Computed values

formula  symmetry  functional  result
Ta5VFe4  P4/mmm, no. 123  DFT-r2SCAN  site-resolved magnetic moment (V) -1.06 μ_B
PuOsGeH2  Cmcm, no. 63  DFT-r2SCAN  total magnetic moment per atom 0.0 μ_B/atom
Tl2PbPuBr8  P2/m, no. 10  r²SCAN+rVV10  hole mass along an axis tilted 14° from [101] 0.48 m_0; hole effective mass along the b axis 0.75 m_0; hole mass along an axis tilted 24° from [10−1] 2.3 m_0
VRu2Ir6  C2/m, no. 12  DFT-r2SCAN  EFG tensor eigenvalue V_zz for V 0.51 ×10²¹ V/m²; η of the EFG at V 0.80; absolute value of the nuclear quadrupole coupling constant of vanadium 0.644 MHz; highest V NQR frequency 0.129 MHz; EFG tensor eigenvalue V_zz for Ru 1.89 ×10²¹ V/m²; η of the EFG at Ru 0.93
TmPdSn  Pnma  DFT-r2SCAN  plasma energy 3.96 eV; rms band velocity at the Fermi level 5.77 ×10⁵ m/s; electrical resistivity times electron MFP 18.9 ×10⁻¹⁶ Ω m²; lowest Drude plasma frequency 3.56 eV; Drude plasma energy (maximum over directions) 4.45 eV; ρ_0λ along the best axis 14.8 ×10⁻¹⁶ Ω m²
Y2RhB10  Pbam  DFT-r2SCAN  DOS at the Fermi level 0.15 per eV per atom
C14H22  P21/c, no. 14  r²SCAN+rVV10  carbon 2p occupation number per atom 3.2; occupied C 2p band center relative to the valence band maximum -4.38 eV; hydrogen 1s occupation number per atom 0.7; occupied H 1s band center relative to the valence band maximum -4.99 eV
Ti2Fe4Ga3  P-3m1  DFT-r2SCAN  ΔE_f -0.2 eV atom⁻¹
ZrTa2Te6  C2/m, no. 12  r²SCAN+rVV10  plasma energy 3.35 eV; rms band velocity at the Fermi level 4.49 ×10⁵ m/s; electrical resistivity times electron MFP 20.8 ×10⁻¹⁶ Ω m²; lowest Drude plasma frequency 1.63 eV; Drude plasma energy (maximum over directions) 4.04 eV; ρ_0λ along the best axis 14.8 ×10⁻¹⁶ Ω m²
C4H6NiO6  P21/c, no. 14  r²SCAN+U+rVV10  C46 -10.3 GPa
TlVO2(TeO3)  Pna21, no. 33  DFT-r2SCAN  average Bader volume per Tl atom 29.9 Å^3; average Bader volume per V atom 6.6 Å^3; average Bader volume per Te atom 18.3 Å^3; average Bader volume per O atom 14.0 Å^3
LaPtAlSi2  I4mm, no. 107  DFT-r2SCAN  maximum ρλ over the transport axes 25.5 ×10⁻¹⁶ Ω m²
MgNiAs  P4/nmm, no. 129  DFT-r2SCAN  reflectance dip wavelength 710 nm; reflectivity at the dip wavelength 24 %
Ba3Si2P4  C2/c, no. 15  r²SCAN+rVV10  Pugh ratio (K/G) 2.38; compressional wave velocity 4.34 km s⁻¹; transverse speed of sound 2.25 km s⁻¹; average elastic wave velocity v_m 2.52 km s⁻¹; Θ_D 251 K; minimum lattice contribution to the thermal conductivity 0.55 W m⁻¹ K⁻¹
PdSbTe4  P2/m, no. 10  r²SCAN+rVV10  optical reflectivity R at 450 nm 67 %; optical reflectivity R at 550 nm 73 %; optical reflectivity R at 633 nm 78 %; optical reflectivity R at 650 nm 78 %
La12Fe6In  Im-3, no. 204  DFT-r2SCAN  total magnetic moment per atom 0.0 μ_B/atom